Within TASK, O interstitial near SiO2 on both polar faces of Al0.25Ga0.75N (0.3 Å into the amorphous SiO2 from interface 2, the N face, (000-1), of Al0.25Ga0.75N against SiO2, bonded to 1 Ga + 1 O + 1 Si at charge +2, bonded to 1 Ga + 1 Si at charge -2) (remark: one site in one model; the defect moves or rebonds away from this site; not converged with the cell's size; an unsure charge correction; its depth differs with its charge; the same calculation in HSE06 missed its lab check) is found to have a thermodynamic charge-state transition energy (0/-2) from the valence band top of Al0.25Ga0.75N of 1.24 eV.
Within HSE06, oxygen vacancy near the interface of (0001)-oriented Al0.25Ga0.75N with Al2O3 (3.1 Å into the amorphous Al2O3 from interface 1, the Ga face, (0001), of Al0.25Ga0.75N against Al2O3, at a site bonded to 3 Al) (remark: one site in one model; a metastable level; this method missed its lab check) is found to have a thermodynamic charge-state transition energy (+1/0) from the valence band top of Al0.25Ga0.75N of 2.64 eV, a trap level (+1/0) below EC of Al0.25Ga0.75N of 1.08 eV, an ε(+1/0) − E_VBM, a-Al2O3 of 3.11 eV and an E_CBM(a-Al2O3) − ε(+1/0) of 2.33 eV.
a •Al≡N3 dangling bond with the Al replaced by Zn, near the interface of Si3N4 on polar-face Al0.25Ga0.75N (0.7 Å into the Al0.25Ga0.75N from interface 1, the metal face, (0001), of Al0.25Ga0.75N against Si3N4) was studied in TASK (remark: one site in one model; one charge is only metastable; the same calculation in HSE06 missed its lab check), where its thermodynamic charge-state transition energy (0/-1) from the valence band top of Al0.25Ga0.75N equals 3.82 eV and its thermodynamic charge-state transition energy (-1/-2) from the valence band top of Al0.25Ga0.75N equals 4.55 eV.